Computed values

- RbNiCl3 (space group P63/mmc), -3% biaxial strain in the (0001) plane, other dimensions held: PBEsol (remark: without LO-TO splitting) maximum zone-center phonon frequency (no LO-TO splitting) 305 cm-1
- S₂Sn, 2D slab, uniaxial strain εxx = +4%, x ∥ shortest lattice vector: MACE-MPA-0 (machine-learned potential) (remark: without LO-TO splitting) maximum zone-center phonon frequency (no LO-TO splitting) 311 cm-1
- CaO₆PbSn₂ (space group Pmm2): SevenNet-l3i5 (machine-learned potential) (remark: without LO-TO splitting) maximum zone-center phonon frequency (no LO-TO splitting) 711 cm-1
- CNi₆Sn₂ (space group P-62m): MACE-MPA-0 (machine-learned potential) (remark: without LO-TO splitting) maximum zone-center phonon frequency (no LO-TO splitting) 424 cm-1
- LiCuSn (space group P63/mmc): MACE-MPA-0 (machine-learned potential) (remark: without LO-TO splitting) maximum zone-center phonon frequency (no LO-TO splitting) 322 cm-1
- C15 Al₂Ca: PBE+D4 (remark: without LO-TO splitting) maximum zone-center phonon frequency (no LO-TO splitting) 354 cm-1
- AlF₃ (space group Pm-3m): PBEsol (remark: without LO-TO splitting) maximum zone-center phonon frequency (no LO-TO splitting) 661 cm-1
- SeTeW (space group P6₃mc): MACE-MPA-0+D3(BJ) (machine-learned potential) (remark: without LO-TO splitting) maximum zone-center phonon frequency (no LO-TO splitting) 265 cm-1
- BaCaHfO₆Ti (space group F-43m): MACE-MPA-0+D3(BJ) (machine-learned potential) (remark: without LO-TO splitting) maximum zone-center phonon frequency (no LO-TO splitting) 827 cm-1
- CsGaOTe (space group Pmm2): MACE-MPA-0 (machine-learned potential) (remark: without LO-TO splitting) maximum zone-center phonon frequency (no LO-TO splitting) 368 cm-1
- Al₄As₃Sb (space group Pmm2): GFN1-xTB (tight binding) (remark: without LO-TO splitting) maximum zone-center phonon frequency (no LO-TO splitting) 358 cm-1
- MoTaS4 (space group P-6m2): rVV10 (remark: without LO-TO splitting) maximum zone-center phonon frequency (no LO-TO splitting) 426 cm-1
- Ag₂NbO₆Ta (space group R3): MACE-MPA-0 (machine-learned potential) (remark: without LO-TO splitting) maximum zone-center phonon frequency (no LO-TO splitting) 868 cm-1
- Ge₅Si₄Sn (space group I-4m2), (001) biaxial strain, ε = -1.2%: PET-OMat-S (machine-learned potential) (remark: without LO-TO splitting) maximum zone-center phonon frequency (no LO-TO splitting) 394 cm-1
- monoclinic HNaO: PET-OMAD-S (machine-learned potential) (remark: without LO-TO splitting) maximum zone-center phonon frequency (no LO-TO splitting) 3667 cm-1
- HgSSeZn (space group R3m), -2.4% [0001] uniaxial strain: PET-OMAD-S (machine-learned potential) (remark: without LO-TO splitting) maximum zone-center phonon frequency (no LO-TO splitting) 276 cm-1